Simulation summary

At the vdW-DF2 level, Zr$_{5}$AlC$_{2}$ (P$\bar{6}$m2, no. 187) shows a mean density of states in a window of roughly ±0.4 eV centred on E$_{F}$ of 0.595 states/eV per atom. At the LDA level, the (100) surface of KHg2AlS4 (I222) (12.8 Å film) shows an electron affinity of 4.22 eV. At the PBEsol level, a neutral Sn vacancy defect in Ni$_{8}$Sn$_{2}$Sb (Immm, no. 71) (33-atom cell, from the pure elements) shows a defect formation enthalpy ΔH$_{f}$ of 3.46 eV. At the HSE06 level, a (10$\bar{1}$0) slab of Mg$_{6}$PtGa$_{2}$ (P$\bar{6}$2m, no. 189) (6.7 Å film) (remark: doubtful) shows a mean density of states in a window of roughly ±0.2 eV centred on E$_{F}$ of 0.502 states/eV per atom. At the r2SCAN level, Ge3S2I2 (C2/m) shows an average electron effective mass of 0.20 mₑ. At the AM05 level, TiWP$_{2}$ (P$\bar{3}$m1, no. 164) shows a mean density of states in a window of roughly ±0.4 eV centred on E$_{F}$ of 0.468 states/eV per atom. At the DD-PBE0 level, Al$_{3}$GaS$_{4}$I$_{4}$ (Cm, no. 8) shows a theoretical band gap of 2.76 eV. According to PET-OMat-S (machine-learned potential), PbSi2Ge3 (C2221) has a bulk modulus of 56 GPa.